{"compound": "Nb2InYO8", "space_group": "P2", "method": "PET-OMAD-S (machine-learned potential)", "remark": "doubtful: the cell and its end members may not have kept one structure", "energy of mixing from InNbO4 and YNbO4 in the P2/c structure [meV/atom]": 21.83}